First-principles data

* LiAgNb2O6 [R3]: DFT (PBE) excess enthalpy over a mechanical mixture of R-3 AgNbO3 and R-3 LiNbO3 18.61 meV atom⁻¹